B3LYP-D4/C-PCM with no outer waters run on [VO(O2)2(H2O)]⁻(aq), roughly pentagonal pyramidal, singlet, ligand bound by 4 O; ligand, in any protonation state: peroxide finished: shortest V–O(ligand) bond length = 1.852 Å, longest bond length from V to the ligand's O = 1.878 Å, vanadium–oxo bond distance = 1.601 Å, length of the V–O(aqua) bond = 2.113 Å
B3LYP-D4/C-PCM with no outer waters run on [VO(HO2)(O2)(H2O)] species in an aqueous medium, roughly pentagonal pyramidal, singlet, ligand bound by 3 O and 1 OH, protonated at coordinated O; ligand, in any protonation state: peroxide finished: shortest V–O(ligand) bond length = 1.823 Å, longest bond length from V to the ligand's O = 1.869 Å, bond length from V to the ligand's OH = 2.058 Å, vanadium–oxo bond distance = 1.584 Å, length of the V–O(aqua) bond = 2.058 Å